Simulation summary

| Formula | Space group | System | Functional | Remark | Result | lab value |
|---|---|---|---|---|---|---|
| La₂Cr₃Si₄ | No. 14 | - | r2SCAN | - | states at the Fermi level 0.38 per eV per atom | - |
| ZrNb4Mo5 | P4/mmm | - | r2SCAN | - | mean Bader charge (Zr) 1.06 e; mean Bader charge (Nb) 0.57 e; mean Bader charge (Mo) -0.66 e | - |
| Ni₂RuRh₃ | No. 70 | - | r2SCAN | - | resistivity times mean free path along worst axis 11.4 ×10⁻¹⁶ Ω m²; spin polarisation of current -20 % | - |
| Zr₄GeTe₄ | No. 12 | - | r2SCAN+rVV10 | - | field gradient Vzz (Ge) 2.02 ×10²¹ V/m²; field gradient's asymmetry (Ge) 0.58; quadrupole coupling size (Ge) 9.56 MHz; highest NQR line (Ge) 1.55 MHz | - |
| TlMnInBr₆ | No. 163 | - | r2SCAN+U+rVV10 | - | mean Bader basin volume (Tl) 32.7 Å³; mean Bader basin volume (Mn) 12.3 Å³; mean Bader basin volume (In) 15.2 Å³; mean Bader basin volume (Br) 38.1 Å³ | - |
| Tb₂Au₂In | No. 127 | - | r2SCAN | metallic, and in good metals electrons carry most of the heat | electronic thermal conductivity by Wiedemann Franz at 300 K 14 W/(m K); bulk over shear modulus 2.70; longitudinal sound speed 3.39 km/s; transverse sound speed 1.69 km/s; mean sound speed 1.90 km/s; Debye temperature 197 K; minimum lattice thermal conductivity 0.46 W/(m K) | - |
| MnTiS₄ | No. 10 | - | HSE06 | - | computed least direct gap 0.71 eV | - |
| K₂ThBr₄Cl₂ | No. 12 | - | r2SCAN+rVV10 shifted to the HSE06 gap | - | refractive index at 589 nm (at 24° from a) 1.76; refractive index at 589 nm (along b) 1.80; refractive index at 589 nm (at 12° from c) 1.80 | - |
| RbCo₂ScBr₈ | No. 12 | - | r2SCAN+U+rVV10 | - | formation energy -1.3 eV per atom | - |
| Rh₂(SO₄)₃ (rhodium sulfate) | No. 148 | - | r2SCAN | - | shear modulus 43.0 GPa; Young's modulus 108 GPa; Poisson ratio 0.26; density 3.88 g/cm³; hydrostatic bulk modulus 74.2 GPa; universal anisotropy index 0.80 | density = 3.94 g/cm³ |
| Ag₅IO₆ (silver orthoperiodate) | No. 167 | - | r2SCAN | - | electron mass (in the ab plane) 0.49 m_e; electron mass (along c) 0.61 m_e | - |
| BaSnS₂ | No. 14 | - | r2SCAN+rVV10 | - | electron density of states mass 1.1 m_e; effective density of conduction states at 300 K 2.7e+19 per cm³; distance to the next conduction band 0.21 eV; hole mass 0.59 m_e; hole density of states mass 0.87 m_e; effective density of valence states at 300 K 2e+19 per cm³ | - |
| Ag6AuZn5 | Immm | - | r2SCAN | - | unscreened plasma energy of free electrons 8.09 eV; least unscreened plasma energy over polarisations 7.64 eV; plasmonic quality −ε1/ε2 at 633 nm 2.3; sunlight absorbed by an opaque piece 16 %; daylight through a 10 nm film 36 %; width of hyperbolic range 0.00 eV | - |
| NaFe₂Mo₃O₁₂ | No. 2 | - | r2SCAN+U | - | mean Bader basin volume (Na) 9.1 Å³; mean Bader basin volume (Fe) 8.5 Å³; mean Bader basin volume (Mo) 11.0 Å³; mean Bader basin volume (O) 16.5 Å³ | - |
| Li3Cd2RhO6 | C2/m | - | r2SCAN | - | field gradient Vzz (Cd) 4.86 ×10²¹ V/m²; field gradient's asymmetry (Cd) 0.28; field gradient Vzz (Rh) 3.00 ×10²¹ V/m²; field gradient's asymmetry (Rh) 0.56 | - |
| Cs4LaNp3O12 | I4/mmm | - | r2SCAN+U | - | mean Bader basin volume (Cs) 28.5 Å³; mean Bader basin volume (La) 18.8 Å³; mean Bader basin volume (Np) 14.6 Å³; mean Bader basin volume (O) 14.3 Å³ | - |
| Gd(CN₂)Cl | No. 11 | - | r2SCAN | - | net magnetic moment 0.0 μB per atom | - |
| RhGeSe | No. 4 | - | r2SCAN | - | electrons per atom (filled shells, Ge 4s) 1.5; band centre from the valence band top (filled shells, Ge 4s) -8.21 eV; electrons per atom (filled shells, Ge 4p) 2.4; band centre from the valence band top (filled shells, Ge 4p) -3.11 eV; electrons per atom (filled shells, Rh 4d) 8.2; band centre from the valence band top (filled shells, Rh 4d) -2.88 eV | - |
| ZnSnAsP | No. 160 | - | r2SCAN | - | mean Bader charge (Zn) 0.65 e; mean Bader charge (Sn) 0.84 e; mean Bader charge (As) -0.66 e; mean Bader charge (P) -0.83 e | - |
| Mg₂In₃Sn | No. 69 | - | r2SCAN | - | width of hyperbolic range 0.00 eV; mean interband ε2 from 800 to 2500 nm 75 | - |
| Pr3NbO4Cl6 | P63/m | - | r2SCAN | 4f levels left out | energy above hull 9 meV/atom; density 4.64 g/cm³ | - |
| Sc3Co8Zn | R3m | - | r2SCAN | - | states at the Fermi level per eV per atom of its element (Sc 3d) 0.46; states at the Fermi level per eV per atom of its element (Co 3d) 1.07; states at the Fermi level per eV per atom of its element (Zn 3d) 0.011 | - |
| Ba₂PdGe₃ | No. 69 | - | r2SCAN | - | mean Bader basin volume (Ba) 27.9 Å³; mean Bader basin volume (Pd) 26.8 Å³; mean Bader basin volume (Ge) 26.8 Å³ | - |
| RbPaIrO₆ | No. 74 | 193Ir Mössbauer spectrum | r2SCAN | - | isomer shift against Ir metal (Ir) 0.86 mm/s | - |
| TbMn₂Si₂ | No. 139 | - | r2SCAN | - | electrons per atom (filled shells, Tb 5d) 2.4; band centre from the Fermi level (filled shells, Tb 5d) -2.64 eV; electrons per atom (filled shells, Mn 3d) 5.7; band centre from the Fermi level (filled shells, Mn 3d) -2.65 eV; electrons per atom (filled shells, Si 3p) 3.2; band centre from the Fermi level (filled shells, Si 3p) -3.27 eV | - |
| ScPd₄Ag₃ | No. 139 | - | r2SCAN | - | formation energy -0.4 eV per atom | - |
| Ho₂RhIn₈ | No. 123 | - | r2SCAN | - | shear modulus 33.8 GPa; Young's modulus 87.8 GPa; Poisson ratio 0.30; density 8.81 g/cm³; hydrostatic bulk modulus 72.5 GPa; universal anisotropy index 0.04 | - |
| K2BiSbS4 | P2/m | - | r2SCAN+rVV10 | - | nearest neighbours (Sb–S) 2.79 Å; nearest neighbours (Bi–S) 2.83 Å; nearest neighbours (K–S) 3.14 Å | - |
| NiPd₅Se₈ | No. 216 | - | r2SCAN | - | reflectance (450 nm) 53 %; reflectance (550 nm) 54 %; reflectance (633 nm) 63 %; reflectance (650 nm) 63 % | - |
| C₆H₃I₃ | No. 19 | - | r2SCAN+rVV10 | - | mean Bader charge (C) -0.11 e; mean Bader charge (H) 0.09 e; mean Bader charge (I) 0.12 e | - |
| EuCoO3 | Pnma | - | r2SCAN+U | - | energy above hull 5 meV/atom; density 8.11 g/cm³ | - |
| Hg₁₁Ga₄P₄Cl₁₆ | No. 12 | - | r2SCAN with spin–orbit coupling | - | valence spin splitting 0.00 meV; valence spin splitting coefficient α 0.00 eV Å; conduction spin splitting 0.00 meV; conduction spin splitting coefficient α 0.00 eV Å | - |